[r2SCAN] amorphous InGaZnO4, O atom (bonded to 1 In and 2 Ga; to 1 In, 2 Ga and 1 Zn without the defect; 2.83 Å from the defect) at an O vacancy (charge 0; the missing O was bonded to 1 In, 1 Ga and 1 Zn; nearest metals Zn at 1.6 Å, Ga at 1.9 Å, In at 1.9 Å, Ga at 2.6 Å and Ga at 3.0 Å) (remark: such values missed their lab check; a learned potential made the glass): ¹⁷O quadrupole coupling C_Q (eQV_zz/h) = 4.48 MHz, EFG asymmetry parameter η = 0.59